[PBE] BaLi2GeS4 (space group I-42m), (1 0 0) face, 13.4 Å film: surface energy = 0.40 J/m²
[r²SCAN] RhAl3 (space group P4/mmm), (110) surface, 4.0 Å film (remark: doubtful: it includes the strain energy of another functional's geometry): surface energy = 1.61 J/m²
[PET-MAD-S 1.6 (machine-learned potential)] magnesium germanium nitride (space group P3m1), (11-20) face, 8.0 Å film: surface energy = 1.30 J/m²
[PET-OMAD-S (machine-learned potential)] CuInSTe (space group R3m), (11-20) surface, 6.3 Å film: surface energy = 0.34 J/m²
[PBEsol] MoRu (space group P-6m2), (11-20) face, 8.2 Å film: surface energy = 2.96 J/m²
[PET-OMat-S (machine-learned potential)] Sb2SeTe2 (space group Pm), (0 1 0) face, 6.3 Å film: surface energy = 0.31 J/m²
[LDA] ZnSiN2 (space group P3m1), (11-20) surface, 7.7 Å film (remark: doubtful: it includes the strain energy of another functional's geometry): surface energy = 1.58 J/m²
[PBEsol] PtPdTe4 (space group C2/m), (010) surface, 6.1 Å film: surface energy = 0.75 J/m²
[PBEsol] rocksalt tin carbide, (0 0 1) face, 11.9 Å film: surface energy = 0.83 J/m²
[r2SCAN+rVV10] Hg3Zn2CdS3Se3 (space group P31m), (10-10) face, 18.5 Å film (remark: doubtful: it includes the strain energy of another functional's geometry): surface energy = 0.39 J/m²
[rev-vdW-DF2] TiCuAl2 (space group P4/mmm), (110) surface, 6.0 Å film (remark: doubtful: it includes the strain energy of another functional's geometry): surface energy = 1.60 J/m²
[r²SCAN] ordered Ga0.4Al0.6 (space group C2/m), (0 1 0) face, 8.8 Å film (remark: doubtful: it includes the strain energy of another functional's geometry): surface energy = 0.85 J/m²
[PBE] ordered NbAs0.5P0.5 (space group Imm2), (0 1 0) face, 5.1 Å film (remark: doubtful: it includes the strain energy of another functional's geometry): surface energy = 2.46 J/m²
[PBE] TiNbSi4 (space group F222), (1 1 0) face, 4.1 Å film (remark: doubtful: it includes the strain energy of another functional's geometry): surface energy = 1.97 J/m²
[PET-OMAD-S (machine-learned potential)] Al4P2AsSb (space group R3m), (11-20) surface, 4.0 Å film: surface energy = 0.66 J/m²
[PBE] ordered GaAs0.4Sb0.6 (space group R3m), (11-20) face, 4.2 Å film (remark: doubtful: it includes the strain energy of another functional's geometry): surface energy = 0.34 J/m²